## (530) symmetric tilt boundary between bcc Mo grains with a Σ17 misorientation about [001]
r²SCAN results
radius of the largest interstitial hole, to the nearest nucleus: 2.00 Å

## InGaZnO4 with an amorphous structure, O atom (bonded to 2 Ga and 1 Zn; 2.83 Å from the defect) at interstitial H (charge -1; as H on metal; nearest metals Zn at 1.6 Å, In at 2.1 Å, Zn at 2.8 Å, In at 3.0 Å and Ga at 3.3 Å)
r²SCAN results
remark: such values missed their lab check; a learned potential made the glass; usually not the lowest form at this charge
oxygen-17 quadrupolar coupling C_Q: -3.46 MHz
asymmetry parameter of the nuclear quadrupole interaction: 0.78

## the aqueous cleavage of the Si-Ge bond of SiH3-GeH3 (a cluster model of SiGe) by water, 3 further explicit waters, in pure water, direct path with no adduct
DLPNO-CCSD(T)/CBS//B3LYP-D4 plus ωB97M-V/SMD solvation results
remark: this method missed its lab check; ωB97M-V's barriers for Ge and SiGe are far above those from measured etch rates
ΔG‡ at 25 °C (maximum rise in G from the reactants or any prior minimum): 121.2 kJ/mol
base-10 logarithm of the per-bond Eyring rate (s⁻¹) in neat water at 25 °C: -8.4

## amorphous Al2O3 with 7.2 OH/nm², WF6 adsorbed on a full inhibitor layer of acetic acid (bound by AcOH + OH* → C2H3O2* + H2O; 5.4 per nm²), less one molecule per cell,, 1.11 nm² cell
optB88-vdW//r2SCAN+rVV10 results
remark: not checked against measurements; one patch of a glass that a learned potential made; the reference layer relaxed to a lower form; the slab has a lower form
adsorption energy for molecular (undissociated) adsorption, negative if favourable: -0.66 eV

## HfO2 in space group Pca2₁ (No. 29), clamped to the polar phase's (011) plane at +1% biaxial strain, in its own lowest orientation
PBEsol results
remark: not checked against measurements
min(apc, bpc, cpc): 5.019 Å
intermediate edge length of the pseudocubic cell: 5.049 Å
largest of the three pseudocubic cell lengths: 5.281 Å

## layered hexagonal (held flat) AlN with B on 8.33% of the cation sites, clamped to the wurtzite phase's (0001) plane at 0% biaxial strain, one quasi-random Al44B4N48 cell
r2SCAN+rVV10 results
remark: not checked against measurements
lattice constant a: 3.061 Å
c-axis lattice constant: 4.568 Å

## an N vacancy near the interface of Si3N4 on the polar faces of GaN, 6.0 Å into the GaN from interface 2, the N face, (000-1), of GaN against Si3N4, at a site bonded to 4 Ga
r²SCAN results
remark: one site in one model; shallow levels aren't counted
defect charge q stable over the whole GaN bandgap: 1 e

## cyclo[CH(O)CH2CH2CHCHCH2CH2CH]* → cyclo[CCH(O)CH2CH2CHCHCH2CH2]* + H* on Ir(111)
rev-vdW-DF2 results
remark: not checked against measurements
reaction energy relative to isolated adsorbed species, without coadsorbate interactions: -0.53 eV

## periclase (MgO), Li-vacancy pair (Li_Mg–Va_Mg), in its lowest form at each charge
r²SCAN results
remark: one charge would lose its carrier to a band; not checked against measurements
acceptor ionization energy (0/1-): -0.14 eV
pressure dependence of the (0/-1) level above EV, d(ET − EV)/dP: -16 meV/GPa
∂(E_CBM − ε(0/-1))/∂P: 78 meV/GPa

## diamond cubic Si (Fd-3m), interstitial vanadium (V, which isn't a vacancy), charge 0, spin 5/2, about Td symmetry, nucleus: V with 10 Si at 2.49 to 2.73 Å, part of the defect and with the most spin
PBEsol on HSE06 geometries results
remark: not checked against measurements; the ground state is unsure
⁵¹V quadrupolar coupling constant: 0.00 MHz

## amorphous mixed oxide of indium, gallium and zinc in the atomic proportions 2:1:2, O atom (bonded to 1 In, 1 Ga and 1 Zn at 1.83 to 2.13 Å), defect-free, quenched sample 2
LAK on r2SCAN geometries results
remark: such values missed their lab check; a learned potential made the glass
oxygen-17 quadrupolar coupling C_Q: 4.53 MHz

## ZnF2* → ZnF* + F* on Ru(0001)
harmonic transition-state theory on r2SCAN+rVV10//rev-vdW-DF2 results
remark: the same calculation in rev-vdW-DF2 missed its lab check on barriers; no saddle was found on the path
log10 kf(200 °C) in s⁻¹: 10.2
log10 kf(300 °C) in s⁻¹: 10.9
log10 kf(400 °C) in s⁻¹: 11.5
log10 of the reverse rate constant in s⁻¹ at 300 °C, per site at unit coverages: 10.7
reactive sticking coefficient at 300 °C (log10): 0.0